First-principles data

## triclinic BaNi3Ga2 (P-1)
DFT-r2SCAN results
lattice parameter a: 4.214 Å
unit-cell parameter b: 7.627 Å
c-axis lattice parameter: 7.918 Å

## gamma′-GaSe (R-3m), sheet, 1 layer
r²SCAN+rVV10 results
conduction band minimum below the vacuum level: 3.65 eV
experiment: GaSe (phase not stated): electron affinity = 3.35 eV

## rhombohedral MnFe3Si4 (R3), Mo_Fe, 1 in 12
DFT-PBEsol results
substitution energy E_sub: 1.08 eV

## Heusler ScCu2Ga
DFT-HSE06 results
density of electronic states g(E) within roughly 0.4 eV on either side of the Fermi level: 0.257 states/eV per atom

## tetragonal Mg3Sc4Cu (P4/mmm)
DFT-r2SCAN results
formation energy: -0.10 eV/atom

## rhombohedral LaHCl2 (R3m), atomically thin sheet, 1 layer
mTASK results
conduction band minimum below the vacuum level: 2.34 eV

## HfFeCo4 (F-43m), neutral H interstitial, 24-atom cell, from the pure elements
DFT-r2SCAN results
formation enthalpy: 0.34 eV

## monoclinic RhPtAg (P2/m)
DFT-PBEsol results
density of electronic states g(E) within roughly 0.4 eV on either side of the Fermi level: 1.209 states/eV per atom

## monoclinic Ge2Si2C(010) surface (Cm), 3.6 Å film
DFT-PBEsol results
conduction band minimum below the vacuum level: 4.21 eV

## Sc8P3Te3S (R-3m), neutral Te-on-Sc antisite (5-fold site), 30-atom cell, from the pure elements
DFT-PBEsol results
formation enthalpy: -0.58 eV

## orthorhombic HfWSi (Pnma), v_Hf^{0}, 24-atom cell, from the pure elements
DFT-r2SCAN results
formation enthalpy: 4.01 eV

## rhombohedral ordered Hf0.5Ti0.5VN2 (R3m)
r²SCAN+SOC results
remark: doubtful: it includes the strain energy of another functional's geometry
formation energy: -1.49 eV/atom

## monoclinic Fe2Nb2O7(010) surface (C2/m), 8.1 Å film
DFT-HSE06 results
max. atomic spin moment m_s: 3.646 μB

## MnAl2Ge, (001)-cut slab, about 8 Å thick (on the ordered crystal's own axes)
DFT-HSE06 results
density of electronic states g(E) within roughly 0.2 eV on either side of the Fermi level: 0.342 states/eV per atom
max. atomic spin moment m_s: 3.034 μB

## rhombohedral CdAt2 (R-3m), atomically thin sheet, 3 layers
MGGAC results
computed band-gap energy: 2.63 eV

## hexagonal ordered RbAgSe0.5Te0.5 (P-6m2)
DFT-HSE06 results
computed widest gap in the density of states around E_F: 0.749 eV
computed E_gap (HOMO-LUMO): 0.749 eV

## 1T-niobium diselenide
PBEsol+DMFT results
largest long-lived d-shell local moment in the paramagnetic state: 0.168 μB
largest instantaneous d-shell moment m_inst: 1.707 μB
m*/m_band: 1.125

## tetragonal Ta5RhPt4 (P4/mmm)
DFT-PBEsol results
density of electronic states g(E) within roughly 0.2 eV on either side of the Fermi level: 0.631 states/eV per atom

## triclinic ordered In0.5Ga0.5Se0.875Te0.125 (P1), Tl_In (site 1 of 4), 1 in 8
rev-vdW-DF2 results
remark: doubtful: it includes the strain energy of another functional's geometry
substitution energy E_sub: 0.68 eV

## RhPtGe2 (Pmn21), (100) surface, 9.1 Å film
mBEEF results
vacuum work function: 4.88 eV

## NbRu5NiAl5 (I-4m2), neutral N interstitial, 24-atom cell, from the pure elements
DFT-PBEsol results
formation enthalpy: 1.20 eV

## Ag2PdF4, (010)-cut slab, about 9 Å thick (on the ordered crystal's own axes), with Br for the outermost F
HSEsol results
computed band-gap energy: 2.64 eV

## CuC3NH4I, sheet
HLE17 results
IP: 5.99 eV

## Ti6CuZn (P4/mmm), Pd substituting for Cu, 1 in 4
DFT-r2SCAN results
density of electronic states g(E) within roughly 0.4 eV on either side of the Fermi level: 1.275 states/eV per atom